First-principles data

Ca5B3O9F [Cm, no. 8] was studied in r²SCAN, where its shortest distance from F to its first shell of neighbours equals 2.357 Å and its longest distance from F to its first shell of neighbours equals 2.457 Å.
Ag2ScInS4 [I-4, no. 82] was studied in HSE, where its formation energy equals -0.93 eV/atom.
Ra2SrS3 [Immm, no. 71] was studied in GGA-PBEsol, where its static dielectric constant equals 15.6.
Within PET-OMAD-S (machine-learned potential), Pd4Se [P-421c] (+3.6% uniaxial strain along [001], other dimensions held) is found to have a lowest optical phonon at the zone centre (negative if imaginary) of 61.30 cm⁻¹.
BaIrSiO6 [P312, no. 149] was studied in GGA-PBEsol (remark: doubtful), where its lowest optical phonon at the zone centre (negative if imaginary) equals 85.03 cm⁻¹.
CuAl [P42/mmc, no. 131] (lattice fixed to that of AgAl) was studied in DFT-LDA, where its density of states within about 0.2 eV of the Fermi level equals 0.309 states/eV per atom.
Within PET-OMat-S (machine-learned potential), La2CuZnAl6 [P4mm] is found to have a bulk modulus of 76 GPa.
Within PET-OMat-S (machine-learned potential), HfNb2CN2 [Immm] (remark: without LO-TO splitting) is found to have a highest zone-center phonon of 668 cm-1.
Within AM05, MgHfPd2 [Fm-3m] (remark: without LO-TO splitting) is found to have a highest zone-center phonon of 272 cm-1.
Nb2VC3 [P-3m1] was studied in HSE, where its volume equals 10.3 Å³/atom.
Within r2SCAN+D3(BJ), NaBeAs [P63/mmc, no. 194] is found to have a formation energy of -0.53 eV/atom.
Bi3AlTe6 [R3m] was studied in DFT-LDA (remark: without LO-TO splitting), where its highest zone-center phonon equals 260 cm-1.
W3IrPt2 [P4/mmm, no. 123] (lattice fixed to that of Nb3IrPt2) was studied in rev-vdW-DF2, where its computed band gap equals 0.00 eV.
Co2RhAl3 [P4/mmm] was studied in PBEsol+DMFT, where its largest lasting moment of a d shell in the paramagnet equals 0.192 μB, its largest instantaneous moment of a d shell equals 1.337 μB and its mass enhancement of the quasiparticles equals 1.445.
SbBPAs [Pmm2, no. 25] was studied in HSE, where its computed band gap equals 0.00 eV.
Within MACE-MPA-0 (machine-learned potential), CaAg2GeSi [I4mm, no. 107] (remark: without LO-TO splitting) is found to have a highest zone-center phonon of 329 cm-1.
Within HSE, Cu2GeSSe2 [Cmc21, no. 36] ((010) in-plane biaxial strain of +1.2%) is found to have a volume of 21.0 Å³/atom.
TaZnAl2 [I-4m2, no. 119] was studied in WC, where its lowest optical phonon at the zone centre (negative if imaginary) equals 131.8 cm⁻¹.
MgZn5O6 [P31m, no. 157] was studied in GGA-PBEsol, where its formation energy equals -1.70 eV/atom.
Cu2CoI4 [I-42m, no. 121] was studied in r²SCAN, where its computed band gap equals 1.03 eV.
Within TASK, Cs5AuBr4 [I4/mmm] is found to have a computed smallest direct gap of 4.766 eV.
GaNbO4 [I-4] was studied in GGA-PBEsol, where its formation energy equals -2.34 eV/atom.
Zr4AsC2S [P-6m2] was studied in AM05 (remark: doubtful: it includes the strain energy of another functional's geometry), where its formation energy equals -1.23 eV/atom.
Within revPBE0, Li3RhO4 [Cmmm, no. 65] ((010) in-plane biaxial strain of +1%) is found to have a volume of 9.1 Å³/atom.